Computed values

Crystal & Space group & Functional & Remark & Enthalpy of formation [eV per atom] & measured \\
\hline
AlB5As6 & Amm2 & revTPSS & doubtful: it includes the strain energy of another functional's geometry & 0.46 & - \\
ordered Mg$_{0.25}$Zn$_{0.75}$O & Cm, No. 8 & r2SCAN+D3(BJ) & doubtful: it includes the strain energy of another functional's geometry & -2.00 & - \\
ordered W$_{0.5}$Mo$_{0.5}$N & P$\bar{3}$m1, No. 164 & PET-OMat-S (machine-learned potential) & - & -0.38 & - \\
Cs2CuInBr6 & P4/mmm & optB88-vdW & - & -1.62 & - \\
Mo$_{2}$Si$_{6}$Ti & C222, No. 21 & PET-OMAD-S (machine-learned potential) & - & -0.60 & - \\
N$_{2}$NbTi & C2/m, No. 12 & r²SCAN & doubtful: it includes the strain energy of another functional's geometry & -1.48 & - \\
AsCoCuSb & P3m1, No. 156 & PBEsol & - & -0.11 & - \\
LiCdSn & P63/mmc & PBE & - & -0.17 & - \\
ordered Hf$_{0.5}$Ti$_{0.5}$ & Cm, No. 8 & optB86b-vdW & doubtful: it includes the strain energy of another functional's geometry & 0.04 & - \\
Ga$_{4}$Mn & Im$\bar{3}$m, No. 229 & PET-OMat-S (machine-learned potential) & - & -0.18 & - \\
PdPtSi & F$\bar{4}$3m, No. 216 & r²SCAN & - & -0.72 & - \\
NbVW2 & P2/m & SevenNet-l3i5 (machine-learned potential) & - & -0.04 & - \\
Sr2TiRuO6 & P4/mmm & r²SCAN & doubtful & -2.76 & - \\
ordered InP$_{0.8}$Sb$_{0.2}$ & Imm2, No. 44 & revPBE+D3(BJ) & doubtful: it includes the strain energy of another functional's geometry & -0.10 & - \\
AlAsGaSb & P3m1, No. 156 & PBE & - & -0.27 & - \\
Li2GeWO6 & P4/m & r²SCAN & doubtful: it includes the strain energy of another functional's geometry & -2.07 & - \\
NaSbTe2 & P4/mmm & PET-OMat-S (machine-learned potential) & - & -0.36 & - \\
Ba4BiSb & Cmcm & PBE & - & -0.82 & - \\
BaAl2TiO6 & R32 & PBEsol & - & -2.77 & - \\
Mg$_{5}$O$_{7}$Zn$_{2}$ & C2/m, No. 12 & PBEsol & - & -2.37 & - \\
Ru2CO & P-6m2 & r2SCAN+rVV10 & doubtful: it includes the strain energy of another functional's geometry & 0.14 & - \\
C$_{2}$N$_{2}$Nb$_{3}$W & Pm, No. 6 & r²SCAN & - & -0.78 & - \\
Sn3P4 & P63/m & PBEsol & doubtful: it includes the strain energy of another functional's geometry & 0.28 & - \\
hexagonal GeSb$_{2}$Te$_{4}$ & - & rev-vdW-DF2 & - & -0.01 & formation enthalpy = -79.14 kJ/mol (layered tetradymite-like, 298 K, silver-saturated, extrapolated from 455-505 K, EMF of galvanic cells) \\